DFT results

At the HISS level, Fr₄OCl₂ (I4/mmm, #139) (remark: doubtful) shows a hole mass (harmonic mean over directions) of 0.853 m_e. According to DFT-LDA, a neutral vacancy on the S sublattice (VS) (next to 1 Mn and 2 Sn) in Mn₂SnS₆ (C2/m, #12) (cell size N_atoms = 27) (remark: doubtful: the moment doesn't fit the electron count, so bands are partly filled on this k-mesh) has a net spin moment of the cell of 16.71 μB and a largest spin moment on one atom of 3.099 μB.